crystal & space group & theory & result \\
\hline
Mn$_5$Si$_3$O$_{12}$ & I4$_1$/a, No. 88 & r2SCAN+U & average Bader volume of Mn 9.0 Å³; average Bader volume of Si 2.9 Å³; average Bader volume of O 12.8 Å³ \\
MgRhCuAg & F-43m, No. 216 & r²SCAN & average Bader volume of Mg 5.2 Å³; average Bader volume of Rh 21.0 Å³; average Bader volume of Cu 12.8 Å³; average Bader volume of Ag 19.0 Å³ \\
C$_{20}$H$_{14}$I$_2$N$_4$O$_2$ & P-1, No. 2 & r2SCAN+rVV10 & average Bader volume of C 11.2 Å³; average Bader volume of H 5.7 Å³; average Bader volume of O 18.0 Å³; average Bader volume of N 14.6 Å³; average Bader volume of I 45.5 Å³ \\
AgCu$_2$TeS & P2$_1$/m, No. 11 & r²SCAN & average Bader volume of Ag 18.6 Å³; average Bader volume of Cu 12.6 Å³; average Bader volume of Te 30.7 Å³; average Bader volume of S 21.2 Å³ \\
Ca3Al2Sb4 & C2/c & r2SCAN+rVV10 & average Bader volume of Ca 15.6 Å³; average Bader volume of Al 9.9 Å³; average Bader volume of Sb 49.4 Å³ \\
Y$_3$Zn & Immm, No. 71 & r²SCAN & average Bader volume of Y 23.9 Å³; average Bader volume of Zn 34.5 Å³ \\
K3Ce3MgSe8 & R-3m & r2SCAN+rVV10 & average Bader volume of K 22.1 Å³; average Bader volume of Ce 20.0 Å³; average Bader volume of Mg 6.6 Å³; average Bader volume of Se 40.2 Å³ \\
ordered Ba$_{0.5}$Sr$_{0.25}$Ca$_{0.25}$O & P2/m, No. 10 & r²SCAN & average Bader volume of Ba 23.5 Å³; average Bader volume of Sr 17.0 Å³; average Bader volume of Ca 13.1 Å³; average Bader volume of O 17.2 Å³ \\
CaHf7O15 & P-1 & r²SCAN & average Bader volume of Ca 11.2 Å³; average Bader volume of Hf 10.0 Å³; average Bader volume of O 12.7 Å³ \\
Sr$_2$CaMgSe$_4$ & P2/m, No. 10 & r2SCAN+rVV10 & average Bader volume of Sr 18.9 Å³; average Bader volume of Ca 13.6 Å³; average Bader volume of Mg 6.8 Å³; average Bader volume of Se 38.7 Å³ \\
HfTi2Te & Pnma & r²SCAN & average Bader volume of Hf 19.1 Å³; average Bader volume of Ti 15.2 Å³; average Bader volume of Te 29.1 Å³ \\
LaMn$_2$GeC & Cmcm, No. 63 & r²SCAN & average Bader volume of La 20.1 Å³; average Bader volume of Mn 13.4 Å³; average Bader volume of Ge 22.1 Å³; average Bader volume of C 15.2 Å³ \\
Ag$_3$CrTi$_3$S$_8$ & R-3m, No. 166 & r²SCAN & average Bader volume of Ag 18.7 Å³; average Bader volume of Cr 9.5 Å³; average Bader volume of Ti 9.2 Å³; average Bader volume of S 23.1 Å³ \\
SmIr$_2$Si$_2$ & P4/nmm, No. 129 & r²SCAN & average Bader volume of Sm 16.8 Å³; average Bader volume of Ir 23.1 Å³; average Bader volume of Si 10.7 Å³ \\
Y4PS3 & Pm-3m & r²SCAN & average Bader volume of Y 15.2 Å³; average Bader volume of P 30.2 Å³; average Bader volume of S 27.1 Å³ \\
NaHoCl$_4$ & P2/c, No. 13 & r2SCAN+rVV10 & average Bader volume of Na 9.1 Å³; average Bader volume of Ho 14.8 Å³; average Bader volume of Cl 33.3 Å³ \\
VW$_5$Cr$_4$ & P4/mmm, No. 123 & r²SCAN & average Bader volume of V 9.9 Å³; average Bader volume of W 17.0 Å³; average Bader volume of Cr 10.8 Å³ \\
NbTcS$_4$ & Pm, No. 6 & r2SCAN+rVV10 & average Bader volume of Nb 11.8 Å³; average Bader volume of Tc 13.3 Å³; average Bader volume of S 21.2 Å³ \\
Sr$_3$Ir$_4$Ga$_4$ & I-43m, No. 217 & r²SCAN & average Bader volume of Sr 19.1 Å³; average Bader volume of Ir 25.1 Å³; average Bader volume of Ga 18.8 Å³ \\
Zr$_4$GaSi & P4/mcc, No. 124 & r²SCAN & average Bader volume of Zr 18.8 Å³; average Bader volume of Ga 22.0 Å³; average Bader volume of Si 22.1 Å³ \\
CsAlPH & P63mc & r²SCAN & average Bader volume of Cs 35.1 Å³; average Bader volume of Al 6.9 Å³; average Bader volume of P 38.8 Å³; average Bader volume of H 13.1 Å³ \\
Ca$_3$Pd$_2$Ag$_4$ & C2/m, No. 12 & r²SCAN & average Bader volume of Ca 14.8 Å³; average Bader volume of Pd 26.9 Å³; average Bader volume of Ag 25.2 Å³ \\
double perovskite Sr$_2$YbIrO$_6$ & - & r²SCAN & average Bader volume of Sr 16.4 Å³; average Bader volume of Yb 11.7 Å³; average Bader volume of Ir 11.0 Å³; average Bader volume of O 13.2 Å³ \\
La$_2$Co$_2$O$_3$Se$_2$ & I4/mmm, No. 139 & r²SCAN & average Bader volume of La 19.2 Å³; average Bader volume of Co 10.6 Å³; average Bader volume of O 12.8 Å³; average Bader volume of Se 27.5 Å³ \\
Ta2V4In3C3 & C2/c & r²SCAN & average Bader volume of Ta 14.2 Å³; average Bader volume of V 10.2 Å³; average Bader volume of In 22.0 Å³; average Bader volume of C 11.3 Å³ \\
CoPd$_2$Ag & R-3m, No. 166 & r²SCAN & average Bader volume of Co 11.5 Å³; average Bader volume of Pd 15.8 Å³; average Bader volume of Ag 15.5 Å³ \\
Sr$_2$MgAg$_3$In$_4$ & P-4m2, No. 115 & r²SCAN & average Bader volume of Sr 21.3 Å³; average Bader volume of Mg 9.0 Å³; average Bader volume of Ag 28.0 Å³; average Bader volume of In 30.8 Å³ \\
CaGe & Cmcm, No. 63 & r²SCAN & average Bader volume of Ca 15.2 Å³; average Bader volume of Ge 34.1 Å³ \\
Pt$_2$HfGa & Fm-3m, No. 225 & r²SCAN & average Bader volume of Pt 20.8 Å³; average Bader volume of Hf 12.0 Å³; average Bader volume of Ga 12.6 Å³ \\
CH$_4$MoN$_2$O$_4$ & P2/c, No. 13 & r2SCAN+rVV10 & average Bader volume of Mo 9.4 Å³; average Bader volume of C 3.5 Å³; average Bader volume of O 15.5 Å³; average Bader volume of N 15.2 Å³; average Bader volume of H 3.1 Å³ \\
Ni2HfSe3 & P21/m & r2SCAN+rVV10 & average Bader volume of Ni 12.5 Å³; average Bader volume of Hf 13.1 Å³; average Bader volume of Se 27.9 Å³ \\
CuScSnS$_3$ & P2$_1$/m, No. 11 & r²SCAN & average Bader volume of Cu 12.4 Å³; average Bader volume of Sc 10.2 Å³; average Bader volume of Sn 22.5 Å³; average Bader volume of S 25.1 Å³ \\